First-principles data

According to DFT (r2SCAN), the (111) facet of CaGeN (P4/nmm, no. 129) has a surface energy σ of 0.71 J/m^2. According to hybrid DFT (HSE06), In4Sb3P (P-43m) has a theoretical direct gap E_g^dir of 0.32 eV, a D_calc of 5.46 g/cm^3 and a ΔE vs. competing phases of 38 meV/atom. According to DFT (r2SCAN), Al2Te2Se (Imm2) has a ΔE_f of -0.69 eV atom⁻¹. At the DFT (PBEsol) level, the lithium osmium nitride Li6OsN4 (P4_2/nmc, no. 137) shows a compression modulus of 86 GPa.